First-principles data

cubic scandium iridium carbide Sc2Ir6C (Fm-3m); DFT (r2SCAN); ΔEf -0.7 eV/atom
calcite-type ScBO3; SCAN; ΔEf -3.3 eV/atom
orthorhombic Gd2CoSn4 intermetallic (Pnma); DFT (r2SCAN); ΔEf -0.5 eV/atom
orthorhombic calcium cobalt silicide CaCoSi2 (Cmcm); DFT (r2SCAN); ΔEf -0.5 eV/atom
tetragonal ordered Mg0.75Cd0.25Te (P-4m2); hybrid DFT (HSE06); ΔEf -0.9 eV/atom
Ca3BiP (Pm-3m); r²SCAN+rVV10; ΔEf -1.1 eV/atom
orthorhombic CuFeO(PO4) (Pnma); r²SCAN+U; ΔEf -1.9 eV/atom
Cu4MnSe4 (C2/m); DFT (r2SCAN); ΔEf -0.2 eV/atom
Be2GeSiN4 (Pc); DFT (r2SCAN); ΔEf -1.1 eV/atom
Cu2O3 (R-3c); r²SCAN+U; ΔEf -0.5 eV/atom
monoclinic Ta2SeS2 (P2_1/m); DFT (r2SCAN); ΔEf -1.1 eV/atom
orthorhombic manganese germanide Mn5Ge (Cmmm); revTPSS; ΔEf -0.1 eV/atom
cubic titanium arsenide Ti4As3 (I-43d); DFT-PBEsol; ΔEf -1.0 eV/atom
rhombohedral RaSrNI (R-3m); r²SCAN+rVV10; ΔEf -1.2 eV/atom
Na2TaH6 (P-62m); DFT (r2SCAN); ΔEf -0.2 eV/atom
tetragonal TlInSe2 (I4/mcm); r²SCAN+rVV10; ΔEf -0.7 eV/atom
monoclinic S2N2 (P2_1/c); rev-vdW-DF2; ΔEf 0.7 eV/atom; vs measured: formation enthalpy = 460.2 kJ/mol for S4N4
tetragonal barium titanium oxide Ba2Ti5O9 (P4/mmm); DFT (r2SCAN); ΔEf -3.1 eV/atom
orthorhombic strontium tin oxide Sr2SnO4 (Cmce); DFT (r2SCAN); ΔEf -2.6 eV/atom
NiInO3 (Pnma); hybrid DFT (HSE06); ΔEf -1.3 eV/atom
rhombohedral barium rhodium germanide Ba2RhGe (R3m); DFT (r2SCAN); ΔEf -0.6 eV/atom
tetragonal HgSnBi2 intermetallic (P4/mmm); r²SCAN+rVV10; ΔEf 0.1 eV/atom
triclinic tantalum tungsten oxide TaWO5 (P-1); DFT (r2SCAN); ΔEf -2.6 eV/atom
orthorhombic YF3 (Pnma); DFT (r2SCAN); ΔEf -4.5 eV/atom; vs measured: formation enthalpy = -1718.8 kJ/mol (298 K)
hexagonal dysprosium iridium boride DyIr3B2 (P6/mmm); DFT (r2SCAN); ΔEf -0.8 eV/atom
tetragonal scandium manganese silicide Sc4Mn4Si7 (I4/mmm), nonmagnetic calculation; DFT (r2SCAN); ΔEf -0.5 eV/atom
tetragonal copper mercury gallium sulfide CuHg2GaS4 (I-42m); hybrid DFT (HSE06); ΔEf -0.5 eV/atom
orthorhombic ScTeS (Cmcm); r²SCAN+rVV10; ΔEf -1.5 eV/atom
monoclinic PbB2Se4 (P2_1/c); HSE06+D3; ΔEf -0.3 eV/atom
spinel Co2SiO4; hybrid DFT (HSE06); ΔEf -2.1 eV/atom; vs measured: Co2SiO4 (Pnma): formation enthalpy = -353 kcal/mol (single crystal, 298 K)
triclinic scandium sulfide Sc5S7 (P-1); DFT (r2SCAN); ΔEf -2.2 eV/atom
TiFe5 (Cmmm); DFT (r2SCAN); ΔEf -0.1 eV/atom